DFT results

As measured, AgGaS2 (I-42d) has a density of 4.58 g/cm³. When chalcopyrite silver gallium disulfide is calculated with r²SCAN+rVV10, the density ρ is 4.73 g/cm3, the decomposition energy (negative if stable) is -61 meV per atom and the atomisation energy per atom is 3.71 eV per atom.
When Zr2Ti2C3 (zirconium titanium carbide) in No. 12 is calculated with phonons alone in r²SCAN, at 300 K, the r2SCAN electron mean free path at room temperature, including any spin-orbit correction is 7.9 nm and the phonon-limited electrical resistivity at room temperature is 23.41 μΩ cm.
We ran r2SCAN on Ti4GaN2 in Cmcm and found that its formation energy from the elements is -1.4 eV per atom.
We ran HSE06 on Hg2STe2Zn in No. 36 and found that its calculated electronic band gap is 0.8 eV.